crystal  space group  system  functional  remark  result
potassium interstitial in amorphous SiBCN with 8% hydrogen  -  E_F = (E_VBM + E_CBM)/2  DD-PBE0 on r²SCAN geometries  not checked against measurements; the glass is a bond-switching model; the guest binds to a flaw of the glass in some cells  most stable charge state 1 e
reaction Al(N(CH3)2)2* → Al(N(CH3)2)* + N(CH3)2* on Al-terminated θ-CuAl2(001) precovered with 13.7 O per nm²  -  lateral cell area: 1.46 nm²  r²SCAN+rVV10//rev-vdW-DF2  the same calculation in rev-vdW-DF2 missed its lab check on clean surfaces' barriers; the layer has a lower arrangement that the search missed; the saddle has no imaginary mode on a rigid slab; the surface itself rearranges; the layer rearranges into a lower form than its reference; may include a further rebuilding of the surface  ΔE_a,app (covered − clean), with gas-phase reference states -1.95 eV
Ru(0001) with one hcp-bound O atom per four top-layer Ru atoms (2×2 periodicity)  -  Zn atom (in C2H5Zn; bonded to C, and to 3 Ru of the surface) of the adsorbed product of the step ZnEt2 → ZnEt* + Et*, at a coverage of 0.99/nm²  r²SCAN ΔSCF on r²SCAN+rVV10 geometries  not checked against measurements; the product may have lower forms  core-level Zn 2p3/2 binding-energy shift (relative to Zn bonded to 2 C in gaseous ZnEt2, after adding the adsorbate-free surface's work function) -2.13 eV; initial-state part of the Zn 2p3/2 shift (relative to Zn bonded to 2 C in gaseous ZnEt2, after adding the adsorbate-free surface's work function) 0.89 eV; final-state (screening) part of the Zn 2p3/2 shift (relative to Zn bonded to 2 C in gaseous ZnEt2, after adding the adsorbate-free surface's work function) -3.02 eV
TiCp2Cl2 adsorbed on α-cristobalite SiO2(101) with 4.9 single silanols per nm²  -  coverage 0.61 per nm², intact  r²SCAN+rVV10  -  adsorption-induced deformation energy of the surface 0.21 eV; energy cost of distorting the adsorbate from its free geometry to its adsorbed geometry 0.04 eV; interaction energy of the strained adsorbate and surface in the distortion/interaction analysis -1.20 eV; E_c^nl contribution to E_ads -0.41 eV
vacancy-compensated Ca-doped Pca2₁ HfO2, Ca on 3.12% of cation sites and vacancies on 1.56% of O sites  -  (111)-oriented film at +2% epitaxial strain, biaxial, one Hf31CaO63 special quasirandom structure, uniform switching through the t-phase  r²SCAN+rVV10  the tetragonal structure is no minimum here, so the path may pass by others  mean anion shift relative to the cation sublattice 0.494 angstrom; effective charge per anion over the polarization reversal path -1.94 e
pyridine adsorbed on Si0.5Ge0.5(100), with OH on each dimer's Si and H on its Ge, on alternate sides of the row  -  adsorbed without dissociation, 0.82/nm²  r²SCAN+rVV10  one random arrangement of the alloy  adsorption-induced deformation energy of the surface 0.14 eV; energy cost of distorting the adsorbate from its free geometry to its adsorbed geometry 0.01 eV; interaction energy of the strained adsorbate and surface in the distortion/interaction analysis -0.94 eV; E_c^nl contribution to E_ads -0.25 eV
gaseous TaOCl2⁻  -  singlet, anion of: dichlorooxotantalum  ωB97X-D3(BJ)  -  distance between the tantalum and oxygen atoms 1.722 angstrom; center–ligand internuclear distance R(Ta–Cl) 2.352 angstrom; Cl-Ta-Cl bond angle 136 °; chlorine–tantalum–oxygen angle 112 °
Cl-doped monolayer MoS2, Cl substituting for S at 11.5 nm⁻²  -  reaction S(surface) + 1/2 Cl2(g) → Cl(surface) + 1/2 S2(g), A = 1.40 nm² per surface cell  RPBE//r²SCAN+rVV10  not checked against measurements  mean ΔE_rxn from zero up to this coverage 1.05 eV
amorphous HfO2 film surface with an areal OH density of 6.7/nm²  -  reaction HfCl4 → HfCl3* + Cl* at a full inhibitor layer of trimethoxy(propyl)silane (bound by Si(nPr)(OMe)3 + H* → SiC5H13O2* + CH4O; 2.5 per nm²), less one molecule per cell,, A = 1.19 nm², P = 10 Pa  transition-state theory on rev-vdW-DF2//r²SCAN+rVV10  not checked against measurements; from a constrained structure, not a true saddle; one patch of a glass that a learned potential made; the product can fall back, so it assumes a further step that takes 1 s; with estimated vibrations  log10 of net reaction events per site per second at 150 °C, disregarding competing reactions -6.0; log10 of net reaction events per site per second at 250 °C, disregarding competing reactions -4.9; log10 of net reaction events per site per second at 350 °C, disregarding competing reactions -5.9
Si2Ti  Cmcm, No. 63  missing Si atom, 4c silicon site, first neighbor another silicon atom 2.38 Å away  r2SCAN  -  point-defect relaxation volume from a 216-site supercell calculation -3.3 Å^3; d_min(vacancy–Si) 2.04 angstrom
Si-I  -  pair made of an interstitial H atom and an interstitial O atom, spin state with total moment 0 μB for defect charge +1 and 1 μB for defect charge 0  r2SCAN  one charge is never the lowest (negative U); such energies were too low in their lab check  vertical emission energy for radiative electron capture at charge state +1 0.10 eV; vertical excitation energy from the defect level to the CBM, initial charge state 0 0.19 eV; photon energy of vertical emission on hole capture at charge 0, if radiative 0.58 eV; vertical optical transition energy for hole ionization at q = +1 0.67 eV
amorphous oxide of In and Ga in the atomic ratio 1:1  -  mean spectrum of 32 random O atoms, pristine structure, 1 eV smearing, energy scale set by matching the ZnO peak to experiment  r²SCAN with a full core hole  not checked against measurements; a learned potential made the glass  oxygen K-edge photoabsorption cross section at peak 1 of 2 0.91 Mb; O K-edge absorption cross section at the 2nd of 2 peaks 0.78 Mb
amorphous InGaZnO4  -  Zn atom (bonded to 5 O; 3.39 Å from the defect) at an O vacancy (charge +2; the missing O was bonded to 2 Ga and 1 Zn; nearest metals Ga at 2.3 Å, Zn at 2.6 Å, Ga at 3.0 Å, Ga at 3.4 Å and Zn at 3.4 Å)  r2SCAN  such values missed their lab check; a learned potential made the glass  nuclear quadrupole coupling constant C_Q of ⁶⁷Zn -17.1 MHz; quadrupole asymmetry parameter η 0.63
gas-phase dissociative electron attachment e⁻ + GeCl2(NMe2) → GeCl(NMe2) + Cl⁻  -  -  r²SCAN-D4//ωB97X-D3(BJ)  not checked against measurements  0 K thermochemical threshold energy -1.37 eV
vacancy-compensated La-doped Pca2₁ ZrO2, La on 6.25% of cation sites and vacancies on 1.56% of O sites  -  (111) thin film under -2% biaxial strain, one quasirandom Zr30La2O63 supercell  LDA  not checked against measurements  mean static relative permittivity at constant strain 27.8; static dielectric constant normal to the film at fixed strain 29.4; ⟨ε_∞⟩ 5.44; ε_11^S (static, a = long axis) 22.5; low-frequency dielectric constant along [010], clamped cell 26.7; static k value along the polar c axis at fixed strain 34.1
4H-CSi  -  Fe atom occupying a Si lattice site, 4H polytype, charge -1, spin 5/2, on the hexagonal site of Si, about C3v symmetry, nucleus: C with 3 Si at 1.84 to 1.85 Å and 1 Fe at 2.01 Å, 2.01 Å from the atom with the most spin, mean of 3 alike  DD-PBE0 on HSE06 geometries  -  isotropic ¹³C hyperfine coupling constant 2.80 MHz; dipolar ¹³C hyperfine coupling constant T (A∥ = a_iso + 2T) 2.90 MHz; spin density integrated over the atom's Voronoi cell 0.159 electrons
C11b WSi2 with B substituted on Si sites at the (112)[1-10] symmetric tilt grain boundary  -  one solute per 0.82 nm² of boundary area  r2SCAN  not checked against measurements; the solute relaxes over 1 Å off that site  min E_seg vs. substitutional solute in bulk WSi2 (E_seg < 0: segregation favored) -1.51 eV
gas-phase dissociative ionization e⁻ + AlMe3(C2H4) → AlMe2(C2H4) + CH3⁺ + 2 e⁻  -  -  CCSD(T)//ωB97X-D3(BJ)  not checked against measurements  0 K thermochemical threshold energy 12.55 eV
ScCl + Cl⁻ channel of DEA to gaseous ScCl2  -  -  r²SCAN-D4//ωB97X-D3(BJ)  not checked against measurements; a ground state's spin is unsure  0 K thermochemical threshold energy 1.51 eV
gas-phase reaction Hf(CH3)2Cp2 + cyclo[NHSiH2NHSiH2] → Hf(NHSiH2NHSiH2(cyclo[CHCHCHCHCH]))(CH3)2Cp  -  second reactant: a molecular model of a silazane ring of two Si; surface modeled: silicon nitride  PW6B95-D3(BJ)//ωB97X-D3(BJ)  not checked against measurements; another of the model's groups binds in the highest saddle, which may lie too low; a structure keeps a stray imaginary mode; part of the path wasn't followed, so the barrier may be higher  activation enthalpy at 298 K relative to the separated reactants on the singlet surface 75.7 kJ/mol
gaseous Hf(EtCp)⁻  -  triplet, anion of: (ethylcyclopentadienyl)hafnium  ωB97X-D3(BJ)  a ground state's spin is unsure  center-to-ligand d_min(Hf–C) 2.426 angstrom; longest Hf(center)–C(ligand) distance 2.436 angstrom
wurtzite-type Al0.75Sc0.25N with lanthanum substituted on 16.7% of the cation sites  -  (0001) thin film under -2% biaxial strain, one quasirandom Al28Sc12La8N48 supercell  r²SCAN+rVV10  not checked against measurements  piezoelectrically stiffened longitudinal sound velocity along the c axis 7.89 km s⁻¹
Mo  Im-3m, No. 229  under negative hydrostatic pressure  RPBE  -  hydrostatic tensile stress at a mean linear strain of 0.8% 5.64 GPa; hydrostatic tensile stress at a mean linear strain of 2% 13.0 GPa; hydrostatic tensile stress at a mean linear strain of 4% 22.7 GPa
reaction MoH2Cp2* → MoH2(cyclo[CCHCHCHCH])(Cp)* + H* on Si-terminated Mo3Si(110)  -  -  harmonic transition-state theory on r²SCAN+rVV10//rev-vdW-DF2  the same calculation in rev-vdW-DF2 missed its lab check on barriers  log10 of the forward rate constant in s⁻¹ at 200 °C 12.1; log10 of the forward rate constant in s⁻¹ at 300 °C 12.3; log10 of the forward rate constant in s⁻¹ at 400 °C 12.5; log10 k_b (s⁻¹ per site, unit coverages) at 300 °C 1.3; log₁₀ of the surface reaction probability per collision from the gas phase at 300 °C 0.0